Calculated properties

Q: What does r2SCAN+rVV10 give for PtSb(10-10) deposited on SrIn2O4(100)?
A: The shortest film–substrate distance is 2.04 angstrom and the interface dipole Δ is 0.11 eV.

Q: What does r2SCAN with HSE06 band edges give for 6H-SiC(000-1) with a Ni2Si overlayer (remark: this method failed its lab check)?
A: The electron Schottky barrier is 0.81 eV and the hole Schottky barrier is 2.10 eV.
Experimentally, Ni2Si on SiC (4H) has a Schottky barrier for holes of 0.75 eV (1e+20 carriers per cm³, annealed ohmic contact, Al-implanted p-type (Al concentration given), thermionic field emission fit, contact resistivity vs temperature). Experimentally, Ni2Si on SiC (6H) has a Schottky barrier for electrons of 1.3 eV (film, low-doped n-type).